Computed values

The (10-10) surface of FeNiP (P-62m) was studied in r²SCAN, where its WF equals 4.58 eV. NiTiO<sub>3</sub> (R3c) was studied in r2SCAN+U, where its bulk modulus B equals 198 GPa.